DFT results

Q: What does PBE+D3 give for a (11-20)-oriented GaBSb2 surface in P3m1 (film thickness 6.0 Å) (remark: doubtful)?
A: The average DOS within approximately ±0.2 eV of the Fermi level is 0.204 states/eV per atom.

Task: estimate the vdW-DF-cx result for a (10-10)-oriented Au2CuSn3 surface in P-3m1 (film thickness 11.1 Å).
Answer: average DOS within approximately ±0.2 eV of the Fermi level 0.462 states/eV per atom

Task: estimate the PBEsol result for a (001)-oriented scheelite-type NaO4I surface (film thickness 14.7 Å).
Answer: VBM depth below vacuum 8.2 eV

Q: What does MACE-MPA-0 (machine-learned potential) give for IrPtGeSi in Pmn21?
A: The frequency of the lowest Γ-point optical mode (negative values denote imaginary frequencies) is 55.62 cm^-1.

Task: estimate the PBE result for Mg2PbP2 in P-4m2.
Answer: mean atomic volume 22 Å³/atom

Q: What does r²SCAN+rVV10 give for a (001)-oriented CrMnAlSb surface in P21 (film thickness 9.9 Å)?
A: The net magnetic moment μ is 1.6 μB/atom.

Q: What does PBEsol give for a N-for-O substitution (NO) in thorium(IV) oxide in Fm-3m (on 1 of 16 sublattice sites)?
A: The total spin magnetic moment of the cell is 1 μB and the largest single-site spin moment (m_max) is 0.522 μB.

Q: What does PBE give for a (0001)-oriented 4H-germanium surface (H-terminated 6.7 Å slab)?
A: The centre-to-centre vertical distance between the film's highest and lowest atoms other than hydrogen is 4.039 angstrom and the shortest distance between non-H atoms is 2.470 angstrom.